Simulation summary

a-HfO2 with F coverage of 6.7 nm⁻², Cl atom (bonded to Ta; one of 3 alike) of intact adsorbed TaCl5, at a coverage of 0.84/nm²
functional: r²SCAN on r²SCAN+rVV10 geometries
remark: one small patch, and a learned potential made the glass; the surface is metastable, as it has a lower form
ground-state partial charge on Cl from Bader analysis: -0.43 e
Cl Bader charge (core-hole state, incl. hole charge): 0.14 e
increase in the adsorbate's Bader electron population with the core hole (an overestimate of the charge transfer): 0.14
range of initial-state Cl 2p3/2 core-level shifts among like atoms (max − min): 0.26 eV

α-quartz SiO2(10-10) bearing 7.6 vicinal Si-OH per nm², Cl atom (bonded to Al; accepting an H bond from O) of intact adsorbed AlMe2Cl, at a coverage of 0.76/nm²
functional: r²SCAN on r²SCAN+rVV10 geometries
ground-state partial charge on Cl from Bader analysis: -0.81 e
Cl Bader charge (core-hole state, incl. hole charge): 0.01 e
increase in the adsorbate's Bader electron population with the core hole (an overestimate of the charge transfer): 0.09